Crystal  Space group  Case  Theory  Remark  Result
C_1 on clean GaN(10-10)  -  -  r2SCAN+rVV10  not checked against measurements; the adatom is metastable, as it's lower once it enters or rearranges the surface  adsorption energy from the free atom (negative if bound) -4.842 eV
zinc-blende InP  F-43m  Sr on In's site  HSE06  a charge may not be stable; not checked against measurements  transition level above valence band (+1/0) 0.21 eV; transition level below conduction band (+1/0) 1.21 eV; transition level above valence band (0/-1) 0.22 eV; transition level below conduction band (0/-1) 1.19 eV
hydroxylated α-quartz SiO2(0001) (9.7 geminal silanols/nm²) after adsorption of 5.6 HCl/nm²  -  1.44 nm² cell  r2SCAN+rVV10  -  mean Bader charge before the modification (surface Si bonded to 1 Cl of the added atoms) 3.35 e; mean Bader charge after the modification (surface Si bonded to 1 Cl of the added atoms) 3.29 e; mean length of the intact back bonds to O before the modification (surface Si bonded to 1 Cl of the added atoms) 1.620 Å; mean length of the intact back bonds to O after the modification (surface Si bonded to 1 Cl of the added atoms) 1.614 Å
wurtzite ZnO doped with Sc (4.17% of cation sites), charge-compensated by cation vacancies (2.08% of cation sites)  -  stress-free, one quasi-random Zn45Sc2O48 cell, uniform polarization reversal through the layered hexagonal structure  r2SCAN  the same calculation in r2SCAN+rVV10 missed its lab check; real films switch at far lower fields  intrinsic coercive field from the path's steepest slope (forward) 13.7 MV/cm; intrinsic coercive field from the path's steepest slope (backward) 14.9 MV/cm